Simulation summary

## Ti2HfC3 (space group No. 164)
GGA-PBE results
density: 7.810 g/cm³
mean distance to the nearest neighbour: 2.211 Å
lattice constant a: 3.150 Å
lattice constant c: 7.675 Å
mean distance from the Ti site to its 6 nearest neighbours: 2.198 Å